- trigonal ScCaKCl6 (P-31c, No. 163): r2SCAN+rVV10 bulk modulus 19 GPa
- tetragonal Ga3ZnCa (I4mm, No. 107): r2SCAN bulk modulus 64 GPa
- Ba2Ga2Ge2P (C2/m): r2SCAN bulk modulus 45 GPa
- Zr4Ir7Ge6 (Im-3m): r2SCAN bulk modulus 214 GPa
- hexagonal PbRbIO6 (P6_322, No. 182): r2SCAN bulk modulus 46 GPa
- tetragonal AlNi4Zr5 (P4/m, No. 83): r2SCAN bulk modulus 140 GPa
- orthorhombic EuSi (Cmcm, No. 63): r2SCAN bulk modulus 54 GPa
- tetragonal ZnVY2N (P4/mmm, No. 123): r2SCAN bulk modulus 103 GPa
- rhombohedral Ga3MgSc4 (R-3m, No. 166): r2SCAN bulk modulus 76 GPa
- YGe2 (Cmmm): r2SCAN bulk modulus 76 GPa
- orthorhombic Cr6W5Ti (Immm, No. 71): r2SCAN bulk modulus 263 GPa
- tetragonal Sn4AlMg3Ba2 (P-4m2, No. 115): r2SCAN bulk modulus 42 GPa
- Mg2SeS (I-42d): r2SCAN bulk modulus 55 GPa
- Ba3LaRhO6 (R-3c): r2SCAN bulk modulus 103 GPa
- orthorhombic GaZnSr3 (Cmcm, No. 63): r2SCAN+rVV10 bulk modulus 24 GPa
- tetragonal Rh5MnS (P4/mmm, No. 123): r2SCAN bulk modulus 217 GPa
- Na2UTiO6 (R3): r2SCAN bulk modulus 79 GPa
- orthorhombic Co2ScSiC (Cmcm, No. 63): r2SCAN bulk modulus 196 GPa
- monoclinic CoFeP6 (C2/m, No. 12): r2SCAN bulk modulus 146 GPa
- tetragonal AlZnPd2La (I-4m2, No. 119): r2SCAN bulk modulus 99 GPa
- tetragonal ZnZr2Sc3 (P4/mmm, No. 123): r2SCAN bulk modulus 72 GPa
- monoclinic Ti4MnSe8 (C2/m, No. 12): r2SCAN bulk modulus 46 GPa
- orthorhombic IrPTe (Pbca, No. 61): r2SCAN bulk modulus 158 GPa
- rhombohedral NbKO3: r2SCAN bulk modulus 124 GPa; vs experiment: NbKO3 (perovskite, Amm2): bulk modulus 138 GPa